| compound | case | method | remark | result |
|---|---|---|---|---|
| the aqueous oxidation of the Al-N bond of AlCl2(H2O)-NH2 (a cluster model of AlN) by H2O2 | 3 further explicit waters, etchant at 1 mol/L, multistep oxidation | ωB97M-V/C-PCM//B3LYP-D4 | this method missed its lab check; includes the metal's uptake of water; the metal may hold too few waters | relative Gibbs energy of the pre-reactive complex (25 °C, separated reactants as zero) -17.1 kJ/mol; free energy of TS1 (Al–O formation with H transfer) relative to the isolated reactants at 25 °C 42.9 kJ/mol; Gibbs free energy change from the separated reactants to the bond-intact intermediate bearing a new non-water ligand on the metal center at 25 °C -10.7 kJ/mol; ΔG of the product complex vs. separated reactants (25 °C) -109.9 kJ/mol |
| the aqueous cleavage of the Al-P bond of Al(OH)2(H2O)-PH2 (a cluster model of AlP) by water | 3 further explicit waters, in pure water, hydrolysis | ωB97M-V/SMD//B3LYP-D4 | this method missed its lab check; includes the metal's uptake of water; the metal may hold too few waters | relative Gibbs energy of the pre-reactive complex (25 °C, separated reactants as zero) -13.6 kJ/mol; relative free energy of the transition state with respect to the separated reactants, Al-P scission and H transfer at 25 °C 33.8 kJ/mol; ΔG of the product complex vs. separated reactants (25 °C) -85.8 kJ/mol |